crystal & symmetry & case & method & result \\
\hline
titanium indium sulfide (Ti$_{2}$InS) & R3m & - & PBEsol & average volume per atom 17.2 Å³ per atom \\
Sn$_{3}$S$_{2}$BrCl & Cm & - & HSE06 & computed lowest direct bandgap 1.152 eV \\
CaScLi$_{2}$Ga$_{2}$ intermetallic & P$\bar{3}$m1 & under biaxial strain of +3% in the (0001) plane & PBEsol & average volume per atom 21.0 Å³ per atom \\
HgCu$_{2}$SiS$_{4}$ & Pc & - & vdW-DF-cx & E$_{f}$ -0.51 eV atom⁻¹ \\
SnGe$_{3}$Si$_{6}$ & R3m & biaxially strained by +2.4% in the (0001) plane, cell otherwise fixed & PBEsol & wavenumber of the lowest-lying optical phonon at the Brillouin zone centre (negative if imaginary) 48.17 cm^-1 \\
3R-MoSe2 & R3m & - & PBEsol+DMFT & largest paramagnetic-state d-shell local moment at long times 0.000 μ_B; max. instantaneous d moment 1.756 μ_B \\
magnesium thallium selenide (MgTl$_{2}$Se$_{4}$) & R$\bar{3}$m & - & r2SCAN+D3(BJ) & wavenumber of the lowest-lying optical phonon at the Brillouin zone centre (negative if imaginary) 20.26 cm^-1 \\
lithium yttrium sulfide (LiYS$_{2}$) & P$\bar{3}$m1 & - & WC & m$_{h}$* (harmonic average over directions) 0.532 m₀ \\
Bi$_{2}$Sb$_{2}$SeTe$_{5}$ & C2/m & - & r2SCAN+D4 & m$_{e}$* 0.11 m₀ \\
Ag$_{3}$PdNi intermetallic & P2/m & P = 8 GPa & PBEsol & average volume per atom 14.3 Å³ per atom \\
SrO$_{4}$Br$_{2}$ & Ccce & - & BLYP+D3(BJ) & computed lowest direct bandgap 1.684 eV \\
Ca$_{4}$MgAg intermetallic & P4/mmm & - & PBEsol & wavenumber of the lowest-lying optical phonon at the Brillouin zone centre (negative if imaginary) 58.18 cm^-1; phonon resistivity ρ$_{ph}$ perpendicular to c at room temperature 13.71 uOhm cm; c-axis ρ$_{e}$-ph at room temperature 15.31 uOhm cm; electron-phonon coupling strength λ 0.226; electronic mean free path at room temperature 11.27 nm \\